First-principles data

triclinic Fe$_3$Cu$_2$P$_6$TeO$_{24}$ (space group P1) was studied in r²SCAN+U, where its E$_{form}$ equals -1.97 eV per atom.
orthorhombic V$_2$TaO$_6$ (space group Amm2) was studied in hybrid DFT (HSE06), where its magnitude of the largest V magnetic moment within atomic spheres equals 1.47 μ_B.
CrRh5Cu2 (space group I4/mmm) was studied in DFT (r2SCAN), where its imaginary part of the interband dielectric function at 0.5 eV equals 122, its imaginary part of the interband dielectric function at 0.75 eV equals 112, its imaginary part of the interband dielectric function at 1 eV equals 74, its imaginary part of the interband dielectric function at 1.25 eV equals 55, its imaginary part of the interband dielectric function at 1.5 eV equals 51 and its imaginary part of the interband dielectric function at 2 eV equals 31.
Within DFT (r2SCAN), hexagonal Be$_2$Hf (space group P6/mmm) is found to have an average QTAIM charge of Hf of 1.31 e.